According to HSE06, one H atom captured by and sitting in an O vacancy of amorphous In2O3 (mean over 3 sites with 4 In around the site, Fermi level at the conduction band minimum, against ½O2 and ½H2) (remark: a learned potential made the glass; not checked against measurements; some of its traps are shallow in r2SCAN, and may ionise in a larger cell) has a defect formation energy E^f[X^q] for q = -1 of 5.01 eV.